r2SCAN gives CuAu-ordered GaAlN2 in P-4m2 a shear modulus G of 121 GPa, a Young's modulus E of 304 GPa, a Poisson's ratio of 0.25, a volumetric mass density of 4.75 g cm⁻³, a bulk modulus of 204 GPa and a universal elastic anisotropy index of 1.1.
r2SCAN predicts that La₄AgZn intermetallic in #123 (remark: metallic, and in good metals electrons carry most of the heat) has a ratio of bulk to shear moduli (K/G) of 1.70, a longitudinal wave velocity of 3.16 km s⁻¹, a transverse speed of sound of 1.81 km s⁻¹, a Debye velocity of 2.01 km s⁻¹, a Debye temperature (ΘD) of 191 K and a minimum lattice thermal conductivity κ_min of 0.38 W/m-K.
r2SCAN gives SrZn₂N₂ (strontium zinc nitride) in #164 an occupation n_3d per Zn atom of 10, a VBM-referenced center of mass of the occupied Zn 3d partial DOS of -6.36 eV, an occupation n_2p per N atom of 4.8 and a VBM-referenced center of mass of the occupied N 2p partial DOS of -2.41 eV.
r2SCAN+rVV10 gives K₃Sc₃ZrTe₈ (potassium scandium zirconium telluride) in #166 an electric field gradient Vzz at K of -1.21 ×10²¹ V/m², an EFG asymmetry (K) of 0.47, a modulus of the potassium nuclear quadrupole coupling e²Qq/h of 1.76 MHz, a highest-frequency K NQR line of 0.911 MHz, an electric field gradient Vzz at Sc of -0.61 ×10²¹ V/m² and an EFG asymmetry (Sc) of 0.72.